DFT results

Within DFT-LDA, O-deficient, Ga-doped monoclinic Hf$_{0.25}$Zr$_{0.75}$O$_{2}$ (P21/c), 12.5% of cation sites holding Ga and 3.12% of O sites empty for charge neutrality (stress-free, one quasi-random Zr21Hf7Ga4O62 cell) (remark: not checked against measurements) is found to have a theoretical band-gap energy (counting any defect levels) of 3.67 eV.
A Ga atom (bonded to 4 O; to 5 O without the defect; 3.04 Å from the defect) at interstitial H (charge +1; as a hydroxyl; nearest metals In at 2.3 Å, In at 2.6 Å, In at 2.7 Å, In at 2.7 Å and Ga at 3.0 Å) in amorphous In-Ga oxide (In:Ga = 2:1) was studied in LAK on r2SCAN geometries (remark: such values missed their lab check; a learned potential made the glass), where its ⁷¹Ga QCC (C_Q) equals 19.5 MHz.
A Zn atom (neighbours O at 1.92, 1.94 and 1.95 Å; H at 1.65 Å; nearest metal In at 2.90 Å; 1.65 Å from the defect) at an O vacancy holding one H (charge +1; as H on metal; the missing O was bonded to 3 In and 1 Zn; nearest metals Zn at 1.8 Å, In at 2.2 Å, In at 2.3 Å, In at 2.8 Å and In at 2.9 Å) in amorphous In-Zn oxide (In:Zn = 1:1) was studied in DFT (r2SCAN) (remark: such values missed their lab check; a learned potential made the glass), where its zinc-67 quadrupolar coupling C_Q equals -12.2 MHz and its EFG asymmetry parameter η equals 0.44.
An O atom (neighbours Ga at 1.80 Å (which has 4 O), Ga at 1.84 Å (4 O), Ga at 2.10 Å (5 O); 2.5 Å from the defect) at an O vacancy (charge 0; the missing O was bonded to 4 Ga; nearest metals Ga at 1.2 Å, Ga at 1.7 Å, Ga at 2.2 Å, Ga at 2.5 Å and Ga at 3.5 Å) in amorphous Ga$_{2}$O$_{3}$ was studied in LAK with a full core hole on r2SCAN geometries (remark: such values missed their lab check; a learned potential made the glass), where its O K-edge onset energy relative to that of the same atom in the defect-free cell equals -0.02 eV and its E$_{centroid}$(with defect) − E$_{centroid}$(without defect) for the same atom's O K-edge absorption equals -0.24 eV.
An ordered monolayer of the alcohol C12H26O (R-OH → RO* + ½ H2, R = dodecyl) on clean Ta(110) was studied in optB88-vdW on rev-vdW-DF2 geometries (remark: not checked against measurements; a small difference, which magnifies errors), where its reaction energy per additional molecule as coverage goes from 3.72 to 4.35 nm⁻² (negative if favourable) equals -3.3 eV and its reaction energy per additional molecule as coverage goes from 4.35 to 5.21 nm⁻² (negative if favourable) equals -3.1 eV.
GaMe3 adsorbed on amorphous Si3N4 with 4.3 F and 4.3 NH per nm² (coverage 0.86 per nm², intact) was studied in rev-vdW-DF2//r2SCAN+rVV10 (remark: not checked against measurements; one small patch, and a learned potential made the glass; the surface is metastable, as it has a lower form), where its adsorption energy (negative if bound) equals -0.64 eV.
the gas-phase dissociative ionization e⁻ + ZrPh(OMe)3 → Zr(OMe)3 + Ph⁺ + 2 e⁻ was studied in r2SCAN-D4//ωB97X-D3(BJ) (remark: not checked against measurements), where its thermochemical threshold at 0 K equals 11.48 eV.
rock salt AlN with B on 4.17% of the cation sites and Y on 4.17% of the cation sites (stress-free, one quasi-random Al44B2Y2N48 cell) was studied in DFT (PBEsol) (remark: not checked against measurements), where its a lattice parameter equals 4.100 Å.